DFT results

crystal	space group	system	theory	remark	result	experiment
Sr2AlNbO6	P4/mmm	-	r2SCAN meta-GGA	-	theoretical direct gap Eg,dir 1.436 eV	-
FeCoPtNi	Pmmm	-	r2SCAN meta-GGA	-	D(E) averaged from about 0.2 eV below to about 0.2 eV above EF 0.573 states/eV per atom; spin polarisation near the Fermi level -48.40 %; highest spin magnetic moment among all atomic sites 3.305 Bohr magnetons	-
GeSc2Se2Te2	C2	-	DFT (PBEsol)	-	mass density 5.348 g/cm³; mean nearest-neighbour distance 2.666 Å; unit cell dimension a 7.904 Å; length of lattice vector b 11.21 Å; lattice parameter c 8.074 Å; β (conventional cell) 91.38 °	-
AlCu3Pt	R3m	-	EAM (force field)	without LO-TO splitting	highest optical phonon frequency at Γ 268 1/cm	-
Ta2FeScO8	Imm2	-	DFT (PBE)	-	net magnetic moment μ 0.4 μB per atom	-
Cr4FeZnS8	F-43m	-	HSE03	not the ground state	net magnetic moment μ 1.1 μB per atom	-
CrLi2O3	Cc	-	HSEsol	-	highest spin magnetic moment among all atomic sites 1.734 Bohr magnetons	-
PdPt2CoSi4	Pm	+2% isotropic strain within the (100) plane	DFT (PBE)	-	unit cell dimension a 5.365 Å; length of lattice vector b 3.577 Å; lattice parameter c 6.115 Å; mass density 9.449 g/cm³; mean nearest-neighbour distance 2.390 Å; smallest first-neighbour distance of platinum 2.420 Å	-
Al4Ni2CoCu	Pmmm	-2% uniaxial deformation along [010]	DFT (PBEsol)	-	average volume per atom 12 Å³ per atom	-
Sn2BiNaO6	P4mm	pressurized to 1.5 GPa	DFT (PBE)	-	average volume per atom 14 Å³ per atom	-
ordered Sc0.5In0.25Al0.25N	Cmmm	+2% uniaxial deformation along [100]	DFT (PBE)	-	unit cell dimension a 6.455 Å; length of lattice vector b 8.928 Å; lattice parameter c 3.141 Å; mass density 5.280 g/cm³; mean nearest-neighbour distance 2.185 Å; smallest first-neighbour distance of indium 2.299 Å	-
indium antimonide-IV	Cmcm	-	r2SCAN+D3(BJ)	-	D(E) averaged from about 0.4 eV below to about 0.4 eV above EF 0.326 states/eV per atom	-
MnLaSi2	Cmcm	+2% isotropic strain within the (010) plane	DFT (PBEsol)	-	D(E) averaged from about 0.2 eV below to about 0.2 eV above EF 0.526 states/eV per atom; spin polarisation near the Fermi level -27.84 %; highest spin magnetic moment among all atomic sites 1.724 Bohr magnetons; strain-induced change in total energy 10.04 meV/atom; mean in-plane stress σ∥ (positive = tensile) 4.239 GPa	unstrained MnLaSi2 (TbFeSi2 type, Cmcm): ordered moment = 2.07 μB (for Mn, neutron diffraction)
ordered Sn0.5Si0.5O2	P-3m1	-	SevenNet-0 (machine-learned potential)	-	ΔHf -1.9 eV/atom	-
Sr2CuO3	Immm	-1.5% uniaxial strain along [010]	PBEsol+U	-	D(E) averaged from about 0.2 eV below to about 0.2 eV above EF 0.121 states/eV per atom	-
Zr2Au	I4/mmm	-	r2SCAN meta-GGA	-	⟨vF⟩ 4.487 10⁵ m/s	-
CuNiRu	P3m1	-	SevenNet-0 (machine-learned potential)	-	bulk modulus K 163 GPa	-
Na3Cd	Fm-3m	-	LDA+SOC	-	D(E) averaged from about 0.2 eV below to about 0.2 eV above EF 0.435 states/eV per atom; ⟨vF⟩ 8.281 10⁵ m/s	-
wurtzite BP	P63mc	-	GFN1-xTB (tight binding)	-	bulk modulus K 163 GPa	BP (diamond-like, F-43m): bulk modulus = 174 GPa
Cd2MgPAs	P3m1	+2.4% uniaxial deformation along [11-20]	SCAN	-	strain-induced change in total energy 1.778 meV/atom; uniaxial stress (+ tensile, − compressive) 1.214 GPa	-
AlSc2N3	C2/m	-3% uniaxial deformation along [100]	DFT (PBEsol)	-	distance from nitrogen to the furthest atom in its first coordination sphere 2.267 Å; average Poisson strain 0.614 %	-
Hf2N2O	C2/c	-3% isotropic strain within the (001) plane	DFT (PBEsol)	doubtful	reciprocal of the direction-averaged inverse hole effective mass 0.674 m_0	-
SnNiRhMn	F-43m	+3% isotropic strain within the (111) plane	revPBE	-	D(E) averaged from about 0.2 eV below to about 0.2 eV above EF 0.761 states/eV per atom; ⟨vF⟩ 4.079 10⁵ m/s; spin polarisation near the Fermi level -34.02 %; highest spin magnetic moment among all atomic sites 3.698 Bohr magnetons	-
NiAs-type chromium antimonide	-	pressurized to 7.5 GPa	DFT-LDA	-	net magnetic moment μ 1.1 μB per atom	-
ordered Ba0.5Ca0.5TiO3	Fm-3m	-	rigid-ion Morse (force field)	-	modulus of rigidity (Hill average) 95.37 GPa; E_Hill 240.7 GPa; elastic modulus C11 251.5 GPa; elastic modulus C12 126.8 GPa; elastic modulus C44 126.8 GPa; VRH Poisson's ratio 0.262	-
CoAl4	Ccce	on the lattice of PdAl4	DFT (PBEsol)	-	D(E) averaged from about 0.2 eV below to about 0.2 eV above EF 0.648 states/eV per atom	-
CoRu5NbTa	Immm	-	DFT (PBE)	without LO-TO splitting	highest optical phonon frequency at Γ 240 1/cm	-
Ni2Co2RuSi10	R-3m	+2% isotropic strain within the (0001) plane	DFT (PBE)	-	average volume per atom 14 Å³ per atom	-
ordered In0.5GaAl0.5S3	R3	-	DFT (PBEsol)	-	theoretical direct gap Eg,dir 1.225 eV	-
Ba2SbNbSe6	P-3m1	-	DFT (PBEsol)	doubtful	lattice parameter c 6.684 Å	-
Ga2GeSiO7	Cm	-	revPBE	-	average electron effective mass 0.33 m_0	-
PdNiGe2	Pmn21	-1.5% isotropic strain within the (001) plane	DFT (PBEsol)	-	D(E) averaged from about 0.2 eV below to about 0.2 eV above EF 0.293 states/eV per atom; strain-induced change in total energy 4.702 meV/atom; mean in-plane stress σ∥ (positive = tensile) -3.322 GPa	-